Q: What does optB88-vdW//rev-vdW-DF2 give for H2 on C6H6/Mo(321) at a precoverage of 1.8 C6H6/nm² (1.67 nm² cell) (remark: the same calculation in rev-vdW-DF2 missed its lab check on clean surfaces; it may split as it lands)?
A: The E_ads (negative if bound) is -0.27 eV.